Calculated properties

According to r2SCAN, Cu₂B₂S₃Se (#5) (-1% biaxial strain in the (001) plane) has a frequency of the lowest Γ-point optical mode (negative values denote imaginary frequencies) of 87.24 cm⁻¹, a mean clamped-ion dielectric constant of 8.120 and a zero-frequency electronic refractive index (directional average) of 2.850.